Calculations on ZnRuMg2 in No. 44 with r2SCAN yield a plasma frequency of 4.59 eV, a rms Fermi velocity of 5.27 ×10⁵ m/s, a resistivity times mean free path of 12.7 ×10⁻¹⁶ Ω m², a lowest plasma frequency of 3.75 eV, a highest plasma frequency of 5.12 eV and a resistivity times mean free path along best axis of 10.3 ×10⁻¹⁶ Ω m².

With r²SCAN+U, we obtain for CrLaBaO4 in No. 107 an elastic constant (C11) of 265 GPa, an elastic constant (C12) of 76.7 GPa, an elastic constant (C13) of 89.6 GPa, an elastic constant (C33) of 252 GPa, an elastic constant (C44) of 64.2 GPa and an elastic constant (C66) of 78.8 GPa.

Calculations on C5H9N2O4P in No. 4 with r²SCAN+rVV10 shifted to the HSE06 gap yield an onset of direct absorption at 1 per μm of 4.10 eV, a theoretical onset above band gap of 0.02 eV, an onset of direct absorption at 10 per μm of 4.10 eV, a direct absorption at 589 nm of 0.00 per μm and an efficiency of an ideal solar cell 0.5 μm thick by direct absorption of 0.0 %.

With HSE06, we obtain for α-FeLiPO4 a theoretical least direct gap of 4.10 eV.

Calculations on Np3K4RbO12 in No. 229 with r2SCAN yield a nearest neighbours (Np–O) of 1.83 Å, a nearest neighbours (Rb–O) of 2.55 Å and a nearest neighbours (K–O) of 3.10 Å.

Calculations on TiRa3S5 in No. 140 with r²SCAN+rVV10 yield a volume of 29.2 Å³ per atom.

Calculations on Sn6Ir4Sc in No. 121 with r2SCAN (remark: metallic, and in good metals electrons carry most of the heat) yield a bulk over shear modulus of 2.35, a longitudinal sound speed of 4.49 km/s, a transverse sound speed of 2.34 km/s, a mean sound speed of 2.62 km/s, a Debye temperature of 282 K and a minimum lattice thermal conductivity of 0.67 W/(m K).

With r2SCAN, we obtain for Y3Cu2 in P4/mbm a reflectance (450 nm) of 42 %, a reflectance (550 nm) of 50 %, a reflectance (633 nm) of 63 % and a reflectance (650 nm) of 63 %.

With r2SCAN, we obtain for Zr8Sn4CN3 in P-3m1 a resistivity times mean free path along worst axis of 52.2 ×10⁻¹⁶ Ω m².

Calculations on CrLi7N4 in No. 137 with r2SCAN yield a quadrupole coupling size (N) of 0.487 MHz and a highest NQR line (N) of 0.376 MHz.

Calculations on Pu3CuLi4S8 in No. 166 with r2SCAN yield a band centre from the Fermi level (filled shells, S 3p) of -2.86 eV.

With r²SCAN+U+rVV10, we obtain for TlCaVCl6 in P312 a mean Bader charge (Tl) of 0.80 e, a mean Bader charge (Ca) of 1.60 e, a mean Bader charge (V) of 1.80 e and a mean Bader charge (Cl) of -0.70 e.

Calculations on FrSbAs2O8 in No. 147 with r2SCAN yield an energy above hull of 0.0 meV/atom, a density of 4.93 g/cm³ and a formation energy with spin-orbit coupling of -1.519 eV/atom.

With r2SCAN, we obtain for Y3Mg9Ag2 in Immm an elastic constant (C44) of 5.0 GPa, an elastic constant (C55) of 19.1 GPa and an elastic constant (C66) of 36.0 GPa.

With r2SCAN, we obtain for RhLiNaF5 in No. 15 a field gradient Vzz (Na) of 1.50 ×10²¹ V/m², a field gradient's asymmetry (Na) of 0.67, a quadrupole coupling size (Na) of 3.77 MHz, a highest NQR line (Na) of 2.02 MHz, a field gradient Vzz (Li) of 0.061 ×10²¹ V/m² and a field gradient's asymmetry (Li) of 0.71.

Calculations on Sn4Ag4Ba3 in No. 71 with r2SCAN yield a states at the Fermi level per eV per atom of its element (Ba 5d) of 0.49, a states at the Fermi level per eV per atom of its element (Ag 4d) of 0.076, a states at the Fermi level per eV per atom of its element (Sn 5s) of 0.026 and a states at the Fermi level per eV per atom of its element (Sn 5p) of 0.73.